Calculated properties

Q: What does rev-vdW-DF2 give for scission of SiClN(CH3)2* into SiN(CH3)2* and Cl* on the (100) face of the δ phase of Ni2Si terminated by Ni (axes b < a < c)?
A: The breaking Si-Cl bond distance at the TS is 2.60 Å, the transition-state imaginary-mode wavenumber with immobile slab atoms, sign dropped is 84 cm⁻¹, the Bader charge on the adsorbate in the transition state (net) is 0.16 e and the zero-point energy contribution to the forward activation barrier is -0.04 eV.

Q: What does rev-vdW-DF2 give for loss of one Cl atom from adsorbed SiClCH3 to the surface, forming SiCH3* and Cl*, on Si-terminated TiSi2 (C54) (111)?
A: The breaking Si-Cl bond distance at the TS is 2.95 Å, the transition-state imaginary-mode wavenumber with immobile slab atoms, sign dropped is 76 cm⁻¹, the Bader charge on the adsorbate in the transition state (net) is -0.58 e and the zero-point energy contribution to the forward activation barrier is -0.03 eV.

Q: What does rev-vdW-DF2 give for the elementary step SiCl3F* → SiCl2F* + Cl* at the Ni/Si-terminated (111) surface of NiSi?
A: The breaking Si-Cl bond distance at the TS is 2.13 Å, the transition-state imaginary-mode wavenumber with immobile slab atoms, sign dropped is 104 cm⁻¹, the Bader charge on the adsorbate in the transition state (net) is -0.22 e and the zero-point energy contribution to the forward activation barrier is -0.03 eV.

Task: estimate the rev-vdW-DF2 result for the reaction SiCl3OCH(CH2N(CH3)2)(CH3)* → SiCl2OCH(CH2N(CH3)2)(CH3)* + Cl* on Si-terminated NiSi2(111).
Answer: breaking Si-Cl bond distance at the TS 2.29 Å, transition-state imaginary-mode wavenumber with immobile slab atoms, sign dropped 75 cm⁻¹, Bader charge on the adsorbate in the transition state (net) -0.51 e and zero-point energy contribution to the forward activation barrier -0.04 eV